Computed values

Formula	Symmetry	Method	Result
BaMgZnSn₂	I4̄m2, tetragonal	DFT (r2SCAN)	abs(CQ) for Mg 3.37 MHz; highest NQR transition frequency for Mg 1.01 MHz; zz component of the Zn electric-field-gradient tensor in its principal axis system -1.19 ×10²¹ V/m²; Zn-site field-gradient asymmetry parameter 0.00; abs(CQ) for Zn 3.52 MHz; highest NQR transition frequency for Zn 1.06 MHz
NiRhAsO₆	P3̄1c, trigonal	r²SCAN+U	abs(CQ) for O 5.70 MHz; highest NQR transition frequency for O 1.66 MHz
RbBa₂CrBr₈	P2/m, monoclinic	r²SCAN+U+rVV10	abs(CQ) for Ba 41.5 MHz; highest NQR transition frequency for Ba 21.8 MHz; zz component of the Cr electric-field-gradient tensor in its principal axis system 1.56 ×10²¹ V/m²; Cr-site field-gradient asymmetry parameter 0.10; abs(CQ) for Cr 5.67 MHz; highest NQR transition frequency for Cr 2.84 MHz
Ca₂BiTaO₆	Cmc2₁, orthorhombic	DFT (r2SCAN)	abs(CQ) for Bi 260 MHz; highest NQR transition frequency for Bi 42.8 MHz; zz component of the Ta electric-field-gradient tensor in its principal axis system -22.6 ×10²¹ V/m²; Ta-site field-gradient asymmetry parameter 0.43; abs(CQ) for Ta 1733 MHz; highest NQR transition frequency for Ta 364 MHz